DFT results

We ran DFT (r2SCAN) on amorphous Si₀.₉₅Al₀.₀₅O₁.₈₀₂N₀.₁₁₅ (remark: a learned potential made the glass) and found that its energy of formation (E_form) is -2.771 eV/atom.
When amorphous Ge31Ga13Se42.6Te13.4 is calculated with r²SCAN+D3 (remark: a learned potential made the glass), the energy of formation (E_form) is -0.232 eV/atom.